GaIn₂Te₃ (100) surface (C2/m), 19.2 Å thick layer | LDA | work function 4.51 eV
Ag₂BBaSe₄ (100) surface (I4̄2m), 10.2 Å thick layer | HSE06 | work function 5.43 eV
AlCuNb (100) surface (I4mm), 5.7 Å thick layer | r2SCAN | work function 3.94 eV
Ti5TaCo6 (Cmmm), (010) surface, 6.3 Å film | r2SCAN (remark: doubtful) | work function 4.18 eV
Ni₃Ru₄ (001) surface (C2/m), 22.8 Å thick layer | PBEsol | work function 4.80 eV
Sc3Sb2Te, (010) film, about 12 Å thick ({110} on the underlying cubic axes) | SOGGA | work function 4.03 eV
Ag₄PdSn (010) surface (C2/m), 8.5 Å thick layer | r2SCAN | work function 4.47 eV
BaCuSi (P-6m2), (11-20) surface, 12.3 Å film | HSE06 | work function 2.82 eV